{"compound": "single Co adatom on a coherently strained Ag bilayer on a substrate of Mo(110)", "method": "r2SCAN+rVV10", "remark": "a lower site may have been missed; the added element's arrangement is assumed", "distance to the nearest Ag atom (at its lowest site) [Å]": 2.60, "height above the clean surface's outermost atom (at its lowest site) [Å]": 1.78, "Bader charge (at its lowest site) [e]": 0.22, "magnitude of its Hirshfeld spin moment (at its lowest site) [μB]": 2.17}